DFT results

| crystal | system | method | remark | contact hyperfine parameter for O-17 [MHz] | principal ¹⁷O hyperfine coupling constant of smallest magnitude [MHz] | intermediate-magnitude ¹⁷O A-tensor principal component [MHz] | oxygen-17 principal hyperfine parameter A of largest magnitude [MHz] |
|---|---|---|---|---|---|---|---|
| amorphous InGaZnO4 | O atom (neighbours Ga at 1.81 Å (which has 4 O), In at 2.17 Å (5 O), In at 2.21 Å (6 O); 3.6 Å from the defect) at an O vacancy holding one H (charge 0; as H on metal; the missing O was bonded to 2 In, 1 Ga and 1 Zn; nearest metals In at 1.9 Å, In at 2.1 Å, Zn at 2.2 Å, Ga at 3.3 Å and Ga at 3.4 Å) | LAK on r²SCAN geometries | not checked against measurements; a learned potential made the glass; it may ionize in a larger cell; this form is never the stable one in HSE06 | -63.1 | -52.4 | -52.8 | -83.9 |